1. Zr₃SnN [Cmcm]: MACE-MPA-0 (machine-learned potential) (remark: without LO-TO splitting) highest Γ-point phonon frequency 405 cm-1
2. LiSr₂AgP₂ [P6̄m2]: r²SCAN (remark: without LO-TO splitting) highest Γ-point phonon frequency 398 cm-1
3. Hf4RuAlC2 [P-6m2]: PET-OMat-S (machine-learned potential) (remark: without LO-TO splitting) highest Γ-point phonon frequency 549 cm-1
4. Pd₉NiSn₂ [P4/mmm]: PET-OMat-S (machine-learned potential) (remark: without LO-TO splitting) highest Γ-point phonon frequency 204 cm-1
5. CaCu₂Ga [R3̄m]: PBEsol (remark: without LO-TO splitting) highest Γ-point phonon frequency 240 cm-1
6. C₄H₁₀N₂O₄ [P2₁2₁2₁]: r²SCAN+D3(BJ) (remark: without LO-TO splitting) highest Γ-point phonon frequency 3587 cm-1
7. CoGeF₄ [Pmn2₁]: CHGNet 0.3.0 (machine-learned potential) (remark: doubtful: it relaxed to a cell whose proportions differ from the given one's by over 8%; without LO-TO splitting) highest Γ-point phonon frequency 441 cm-1
8. MgAlInS₂Te₂ [C2]: PBEsol (remark: without LO-TO splitting) highest Γ-point phonon frequency 432 cm-1
9. Ti₂SiAsTe₂ [P4̄m2]: LDA (remark: without LO-TO splitting) highest Γ-point phonon frequency 355 cm-1
10. Tl₅HF₄ [C2/m]: PET-MAD-S 1.6 (machine-learned potential) (remark: without LO-TO splitting) highest Γ-point phonon frequency 413 cm-1
11. SnCdS2 [P-3m1]: PBEsol (remark: without LO-TO splitting) highest Γ-point phonon frequency 237 cm-1
12. La2MnPd3P4 [P-4m2]: r²SCAN (remark: not the ground state; without LO-TO splitting) highest Γ-point phonon frequency 306 cm-1
13. Sr₂Ca₂SbBiO [I4mm]: SevenNet-0+D3(BJ) (machine-learned potential) (remark: without LO-TO splitting) highest Γ-point phonon frequency 217 cm-1
14. LiNbIrIn [F-43m]: r²SCAN (remark: without LO-TO splitting) highest Γ-point phonon frequency 404 cm-1
15. Hf₂TaMn₃ [R3̄m]: MACE-MPA-0 (machine-learned potential) (remark: without LO-TO splitting) highest Γ-point phonon frequency 254 cm-1
16. WRh2Co [Cmcm]: MACE-MPA-0 (machine-learned potential) (remark: without LO-TO splitting) highest Γ-point phonon frequency 258 cm-1